DFT results

ordered In0.5Ga0.5N (space group #46)
functional: GFN1-xTB (tight binding)
cell volume per atom: 14.9 A^3/atom

β-tungsten diphosphide, [100], [010] shear strain component = +2.25%
functional: DFT (PBEsol)
average DOS within approximately ±0.2 eV of the Fermi level: 0.180 states/eV per atom
E(ε) − E(0): 3.091 meV/atom
shearing stress (τ): 3.043 GPa

MgSiSb2 (space group P4/mmm)
functional: DFT (PBE)
remark: doubtful
avg. Fermi velocity vF: 9.165 10⁵ m/s

Fe2Pt3Ni3 (space group #99)
functional: DFT (PBEsol)
magnetic moment per atom: 1.16 μB per atom